An O atom (bonded to 2 Ga and 2 Zn; 2.83 Å from the defect) at an O vacancy (charge 0; the missing O was bonded to 1 In and 2 Ga; nearest metals Ga at 1.6 Å, Ga at 1.8 Å, In at 2.3 Å, Zn at 2.9 Å and Zn at 3.0 Å) in non-crystalline InGaZnO4 was studied in HSE06 on r²SCAN geometries (remark: such values missed their lab check; a learned potential made the glass), where its ¹⁷O quadrupolar coupling constant C_Q equals -3.40 MHz.